First-principles data

DFT (r2SCAN) gives the (111) surface of Ta [Im-3m] (7.6 Å thin film) a DOS within ~0.2 eV of E_F of 1.152 states/eV per atom.
WC gives L10 AuCu a DOS within ~0.2 eV of E_F of 0.296 states/eV per atom and a Fermi velocity averaged over the Fermi surface of 9.393 10⁵ m/s.
DFT (LDA) gives a (10-10)-cut slab of FeSi (≈7 Å thick, Si → Pb substitution at the outermost Si sites) a DOS within ~0.2 eV of E_F of 1.160 states/eV per atom, a spin polarisation in the vicinity of the Fermi level of -34.79 % and a largest local spin magnetic moment μ_spin of 1.565 μB.
DFT (r2SCAN) predicts that the (010) surface of In2GaN2As [Imm2] (5.6 Å thin film) has a DOS within ~0.2 eV of E_F of 0.192 states/eV per atom.
DFT-PBEsol predicts that the (010) surface of C54 TiGe2 [Fddd] (10.7 Å thin film) has a DOS within ~0.2 eV of E_F of 0.526 states/eV per atom.
DFT-PBE gives the (110) surface of TaTiAl8 [P2/m] (10.2 Å film) a DOS within ~0.2 eV of E_F of 0.671 states/eV per atom.
DFT-PBEsol gives RhCo2 [Immm] (remark: doubtful) a DOS within ~0.2 eV of E_F of 1.321 states/eV per atom and a spin polarisation in the vicinity of the Fermi level of -43.03 %.
DFT-PBEsol predicts that the (010) surface of CoCuSi2 [Pmn2_1] (5.2 Å thin film) has a DOS within ~0.2 eV of E_F of 0.796 states/eV per atom.
DFT-PBEsol gives the (10-10) surface of Al2Cu [P-3m1] (9.8 Å thin film) a DOS within ~0.2 eV of E_F of 0.357 states/eV per atom.
DFT-PBE predicts that NiAg3 [Pm-3m] (remark: doubtful) has a DOS within ~0.2 eV of E_F of 0.519 states/eV per atom.
DFT-PBEsol gives the (111) surface of AuCu3-type YSn3 (10.7 Å thin film) (remark: doubtful) a DOS within ~0.2 eV of E_F of 0.470 states/eV per atom.
DFT-PBE predicts that the (001) surface of bcc Fe [Im-3m] (4.2 Å film) has a DOS within ~0.2 eV of E_F of 1.222 states/eV per atom, a spin polarisation in the vicinity of the Fermi level of -69.26 % and a largest local spin magnetic moment μ_spin of 2.916 μB.
AM05 predicts that a (11-20)-cut slab of PtCu (parent-cubic {110} orientation, thickness of about 10 Å, with replacement of the outermost copper by cobalt) has a DOS within ~0.2 eV of E_F of 1.066 states/eV per atom, a spin polarisation in the vicinity of the Fermi level of -63.65 % and a largest local spin magnetic moment μ_spin of 2.056 μB.
rev-vdW-DF2 predicts that CsCl-type ScAg has a DOS within ~0.2 eV of E_F of 0.867 states/eV per atom and a Fermi velocity averaged over the Fermi surface of 4.211 10⁵ m/s.
DFT-PBE predicts that the (100) surface of rutile-type IrO2 (4.5 Å thin film) has a DOS within ~0.2 eV of E_F of 0.931 states/eV per atom.
DFT-PBEsol predicts that ordered Hf0.5Ti0.5GeSi [C2] has a DOS within ~0.2 eV of E_F of 0.340 states/eV per atom.